First-principles data

Crystal & Symmetry & System & Theory & Result & measured \\
\hline
Sc2AlN3 & P-3m1, trigonal & - & GGA-PBEsol & lattice parameter a 3.078 Å; lattice parameter c 7.485 Å; mass per unit volume 4.296 g/cc; average distance from each atom to its closest neighbor 2.155 Å; minimum distance from Sc to its nearest neighbors 2.206 Å; first-shell Sc bond distance (max.) 2.208 Å & - \\
blue gold (AuIn2) & - & biaxially strained by +1% in the (111) plane & GGA-PBEsol & lattice parameter a 6.565 Å; mass per unit volume 10.02 g/cc; average distance from each atom to its closest neighbor 2.824 Å; minimum distance from In to its nearest neighbors 2.824 Å; first-shell In bond distance (max.) 2.849 Å; strain along the (111) plane normal -1.044 % & unstrained AuIn2 (Fm-3m): density 10.3 g/cm³; unstrained AuIn2 (fluorite, Fm-3m): a = 6.502 Å \\
GaAl2AsSb2 & I-4m2 & - & GGA-PBEsol & lattice parameter a 4.245 Å; lattice parameter c 17.88 Å; mass per unit volume 4.558 g/cc; average distance from each atom to its closest neighbor 2.570 Å & - \\
ScGaN2 & P3m1 & +3% biaxial strain in the (0001) plane & GGA-PBEsol & lattice parameter a 3.459 Å; lattice parameter c 4.985 Å; mass per unit volume 4.587 g/cc; average distance from each atom to its closest neighbor 1.998 Å; minimum distance from Ga to its nearest neighbors 1.949 Å; first-shell Ga bond distance (max.) 2.044 Å & - \\